RPBE//rev-vdW-DF2 predicts that Ru(tmm)(CO)3 adsorbed on Ru(10-15) precovered with 8.9 O per nm² (1.69 nm² cell, tmm: trimethylenemethane) (remark: the same calculation in rev-vdW-DF2 missed its lab check on clean surfaces; the layer rearranges into a higher form than its reference, and a lower one may exist; an adsorbed state may be short-lived; it may split as it lands; the layer has a lower arrangement that the search missed; the search may have missed a lower arrangement of the layer) has an adsorption energy relative to that on the clean surface (positive = destabilized) of 2.15 eV.